First-principles data

Crystal & Symmetry & Functional & Formation energy from the elements [eV atom⁻¹] & expt. \\
\hline
rhombohedral ScC$_{6}$ & R$\bar{3}$m & DFT-r2SCAN & 0.00 & - \\
SrMnO2 & P4/mmm & r2SCAN+rVV10 & -2.52 & - \\
orthorhombic CsMnBrCl$_{3}$ & Cmcm & r2SCAN+U+rVV10 & -1.53 & - \\
EuIrSi & I41md & DFT-r2SCAN & -0.83 & - \\
hexagonal Ti$_{5}$As$_{3}$ & P6$_{3}$/mcm & DFT-r2SCAN & -0.96 & - \\
monoclinic CsTi$_{2}$Cl$_{7}$ & P2$_{1}$/m & DFT-r2SCAN & -2.05 & - \\
triclinic Ba$_{4}$Hg$_{5}$O$_{8}$I$_{2}$ & P$\bar{1}$ & DFT-r2SCAN & -1.55 & - \\
TlYSe2 & P-3m1 & DFT-HSE06 & -1.53 & - \\
KLiF2 & P4/nmm & DFT-r2SCAN & -3.05 & - \\
tetragonal CuO (copper(II) oxide) & P4$_{2}$/m & DFT-r2SCAN & -0.71 & CuO (monoclinic, C2/c): formation enthalpy -157.3 kJ/mol, or -0.8152 eV/atom \\
rhombohedral AgScS$_{2}$ & R$\bar{3}$m & DFT-r2SCAN & -1.41 & - \\
cubic Rb$_{2}$NaSnF$_{6}$ & Fm$\bar{3}$m & DFT-r2SCAN & -2.81 & - \\
hexagonal Ca$_{2}$Ir$_{3}$Si & P6$_{3}$/mmc & DFT-r2SCAN & -0.66 & - \\
cubic Ti$_{2}$RuOs & Fm$\bar{3}$m & DFT-r2SCAN & -0.82 & - \\
orthorhombic NaNi$_{2}$FeO$_{6}$ & Cmcm & DFT-r2SCAN & -1.27 & - \\
CsLiS & P213 & r2SCANh & -1.36 & - \\